| Compound | Space group | Method | Remark | Magnetic moment per atom [μ_B/atom] |
|---|---|---|---|---|
| PdPtMn2 | P4/mmm | PBE | not the ground state | 2.24 |
| H2CoO2 | Cm | PBEsol | - | 0.60 |